We ran LAK on interstitial B in a stack of amorphous Al2O3 between TiN(001) electrodes with 5.2 more O per nm² (2.5 Å from the electrode's outer plane at interface 1, 8.6×10¹³ per cm²) (remark: one site in one model) and found that its number of Bader electrons that the electrode gains from the defect is 1.06 and its Bader charge of the B atom is 2.46 e.
We ran DFT-r2SCAN on niobium on the hafnium site in an amorphous HfO₂/amorphous SiO₂ stack between TiN(001) electrodes with 1.7 excess oxygen atoms per nm² (2.6 Å off the electrode's outermost plane at interface 1 (with a-HfO₂), site: 1 N + 6 O, 8.6×10¹³ per cm²) (remark: one site in one model) and found that its number of Bader electrons that the electrode gains from the defect is -0.03, its length of the Nb atom's shortest bond, to O is 1.920 Å and its Bader charge of the Nb atom is 2.45 e.